According to SevenNet-l3i5 (machine-learned potential), Al substituting for Ge (4-fold site) in CeIrGe3 in I4mm (1 in 15) has a substitutional energy of -0.47 eV.
At the PBEsol level, a neutral Ni-on-In antisite (NiIn) in cubic InAuNi4 in No. 216 (24-atom cell) (remark: not the ground state; doubtful) shows an electronic DOS in a window of about ±0.4 eV centered on the Fermi energy of 1.237 states/eV per atom.
According to HSE06, the (110) surface plane of monoclinic AuCsTe2Se in No. 15 (11.6 Å film) has an ionization potential (IP) of 4.33 eV.
According to r2SCAN+SOC, the (10-10) surface plane of trigonal Sn6PdBa2 in No. 164 (11.9 Å film) has a computed band gap of 0.00 eV.
According to SCAN+rVV10, a Gd-on-La substitution (GdLa) (site 1 of 2) in triclinic W2La2O9 (1 in 4) (remark: doubtful: it includes the strain energy of another functional's geometry) has a substitutional energy of 1.02 eV.
According to HSE06, the (11-20) surface plane of rhombohedral ZnNi2Co in No. 166 (3.8 Å film) (remark: doubtful: the run may have ended in a false, metastable or unconverged electronic or spin state) has a magnetic moment of 0.92 μB/atom.
According to HISS, the (11-20) surface plane of hexagonal Hf4GeC2Bi in No. 187 (6.7 Å film) (remark: doubtful: it includes the strain energy of another functional's geometry) has a surface energy per unit area of 1.94 J/m^2.
According to HSE06, a Sr-on-Ba substitution (SrBa) (site 2 of 2) in trigonal BiHf2Ba3O9 in No. 147 (1 in 9) (remark: doubtful: it includes the strain energy of another functional's geometry) has a substitutional energy of 0.34 eV.
According to HISS+SOC, monoclinic Sn3Pb3S4TeSe in No. 8 (remark: doubtful: it includes the strain energy of another functional's geometry) has an enthalpy of mixing ΔH_mix from the P3m1 end members Pb3Sn3S4Se2 and Pb3Sn3S4Te2 of 4.145 meV atom⁻¹.
At the SCAN+rVV10 level, orthorhombic CdCu2GeSe2S2 in No. 42 shows a lowest photon energy hν with α ≥ 10 μm⁻¹ of 1.513 eV, an optical reflectance for 589 nm light of 27.18 %, a refractive index n (λ = 589 nm) of 2.839, an imaginary refractive index (589 nm) of 0.926, a refractive index n (λ = 193 nm) of 2.257 and an imaginary refractive index (193 nm) of 1.721.
At the OFR2 level, a neutral Sc-on-Y antisite (ScY) in trigonal PdScY in No. 157 (27-atom cell, from the pure elements) (remark: doubtful: it includes the strain energy of another functional's geometry) shows a ΔEf of 0.23 eV.
At the rev-vdW-DF2 level, a sheet of Sn4PtS10 in C2/m (2 layers) shows an energy of cleavage of 0.30 J/m^2.
According to HSE06, the (10-10) surface plane of hexagonal InNi2Y in No. 194 (7.5 Å film) has a computed band gap of 0.00 eV.
At the HSE06 level, monoclinic ZnHg2S2Se in No. 8 shows a cell parameter a of 13.66 Å, a lattice constant b of 12.34 Å and a length of lattice vector c of 11.77 Å.
At the r2SCAN+rVV10 level, orthorhombic Ni7Pt4Fe5 in No. 47 shows an electronic DOS in a window of about ±0.4 eV centered on the Fermi energy of 0.629 states/eV per atom, a spin polarization ratio near the Fermi energy of -58.80 % and a largest local magnetic moment (spin contribution) of 3.372 Bohr magnetons.
According to r2SCAN+D3(BJ)-ATM, tetragonal Cu2Pt9Ta in No. 123 has an electronic DOS in a window of about ±0.4 eV centered on the Fermi energy of 0.816 states/eV per atom.